According to DFT (r2SCAN), RhYGe2 (Immm) has an electronic density of states at the Fermi level N(EF) of 0.25 per eV per atom.
At the DFT (r2SCAN) level, AlGd (Cmcm) shows an electronic density of states at the Fermi level N(EF) of 0.38 per eV per atom.
According to DFT (r2SCAN), Ag4Pt (C2/m) has an electronic density of states at the Fermi level N(EF) of 0.31 per eV per atom.
At the DFT (r2SCAN) level, AlRhYb (Pnma) shows an electronic density of states at the Fermi level N(EF) of 0.87 per eV per atom.
According to DFT (r2SCAN), ZnNi2Si (Fm-3m) has an electronic density of states at the Fermi level N(EF) of 0.40 per eV per atom.
According to DFT (r2SCAN), SnAuPr (P63/mmc) has an electronic density of states at the Fermi level N(EF) of 0.35 per eV per atom.
At the DFT (r2SCAN) level, CoTaAs (Pnma) shows an electronic density of states at the Fermi level N(EF) of 0.40 per eV per atom.
According to DFT (r2SCAN), InRhBa (Pnma) has an electronic density of states at the Fermi level N(EF) of 0.51 per eV per atom.